DFT results

Calculations on Pd2Au16In9 (space group I4mm) (close pair) with r²SCAN+SOC (remark: doubtful: it includes the strain energy of another functional's geometry) yield a pairwise interaction energy ΔE_int (positive = repulsive) of 0.015 eV.

With hybrid DFT (HSE06), we obtain for Pb substituting for Al in Y2InAlN4 (space group Pm) (1 in 4) (remark: doubtful: it includes the strain energy of another functional's geometry) a ΔE_sub of 3.70 eV.